Computed values

crystal	space group	theory	result
lead monoxide	P4/nmm, tetragonal	a calculation of effective masses (r²SCAN on HSE06's structure, without spin-orbit coupling)	minimum eigenvalue of the hole effective-mass tensor 0.65 m0; maximum eigenvalue of the hole effective-mass tensor 3.60 m0; energy separation between the highest and second-highest valence bands at the VBM k-point 1.76 eV; smallest vertical gap to the next band up among states near the conduction band edge 0.00 eV; smallest energy separation to the next band among states near the valence band maximum 1.42 eV
zinc pyroarsenate	C2/m, monoclinic	a calculation of effective masses (r²SCAN on HSE06's structure, without spin-orbit coupling)	minimum eigenvalue of the hole effective-mass tensor 0.92 m0; maximum eigenvalue of the hole effective-mass tensor 7.14 m0; energy separation between the highest and second-highest valence bands at the VBM k-point 0.62 eV; smallest vertical gap to the next band up among states near the conduction band edge 4.37 eV; smallest energy separation to the next band among states near the valence band maximum 0.48 eV
InGaS3	Ama2, orthorhombic	a calculation of effective masses (r²SCAN on HSE06+D3's structure, without spin-orbit coupling)	minimum eigenvalue of the hole effective-mass tensor 0.60 m0; maximum eigenvalue of the hole effective-mass tensor 3.61 m0; energy separation between the highest and second-highest valence bands at the VBM k-point 0.70 eV; smallest vertical gap to the next band up among states near the conduction band edge 0.53 eV; smallest energy separation to the next band among states near the valence band maximum 0.44 eV; absolute CBM offset between spin channels 0.00 eV
platinum(IV) sulfide	P-3m1, trigonal	a calculation of effective masses (r²SCAN on HSE06+D3's structure, without spin-orbit coupling)	minimum eigenvalue of the hole effective-mass tensor 0.45 m0; maximum eigenvalue of the hole effective-mass tensor 0.70 m0; energy separation between the highest and second-highest valence bands at the VBM k-point 1.61 eV; smallest vertical gap to the next band up among states near the conduction band edge 0.60 eV; smallest energy separation to the next band among states near the valence band maximum 1.48 eV; r2SCAN mean effective mass m* of the heavier carrier type 0.59 m0